DFT results

- RhSi (rhodium monosilicide) (P213), Rh_Si–V_Si defect complex: r2SCAN (remark: this method missed its lab check on diffusion in compounds) effective formation energy (stoichiometric crystal at 300 °C) 2.95 eV
- Ru adatom on Os2Al3-structured Ru2Al3(001) with Al termination, ideal cut, lowest-energy termination: PBEsol (remark: not checked against measurements; uses lower magnetic states in which it wasn't relaxed) effective formation energy (against the bulk, stoichiometric crystal at 300 °C) 2.32 eV
- TiSi (titanium monosilicide) (Pnma), Ti_Si–V_Si defect complex: r2SCAN (remark: this method missed its lab check on diffusion in compounds; uses lower magnetic states in which it wasn't relaxed) effective formation energy (stoichiometric crystal at 300 °C) 4.82 eV
- Al3Nb (I4/mmm), Al vacancy, D022 structure: RPBE (remark: the same calculation in r2SCAN missed its lab check on diffusion in compounds) effective formation energy (stoichiometric crystal at 300 °C) 1.75 eV